1. CH<sub>3</sub>C(O)OOH + SiH(OH)<sub>3</sub> reaction yielding CH<sub>3</sub>COOH + Si(OH)<sub>4</sub> in water, pure water as a continuum only, non-dissociated solutes at 1 mol/L: PBE0-D3(BJ)/SMD//B3LYP-D4 (remark: checked against only a few measurements) reaction free energy at 25 °C -441.1 kJ/mol
2. second transition state in the aqueous cleavage of the Si-Si bond of SiH2F-SiH3 (a cluster model of silicon) by water, 3 further explicit waters, in pure water, associative path; at this point: Si-Si breaks: ωB97M-V/SMD//B3LYP-D4 (remark: the vibrations don't confirm a saddle) Wiberg bond order (WBO) of the silicon–silicon bond to the leaving group 0.14, IAO atomic charge at the Si centre 1.42 e, IAO charge q(Si) of the leaving atom -0.27 e